First-principles data

Q: What does r²SCAN give for InAu3 (I4/mmm)?
A: The bare plasma frequency ωpl is 8.13 eV, the rms electron group velocity at EF is 12.9 ×10⁵ m/s, the ρλ is 9.86 ×10⁻¹⁶ Ω m², the lowest Drude plasma frequency is 7.58 eV, the largest principal value of ωp is 8.39 eV and the electrical resistivity times electron mean free path (ρ·λ) for transport along the best axis is 9.39 ×10⁻¹⁶ Ω m².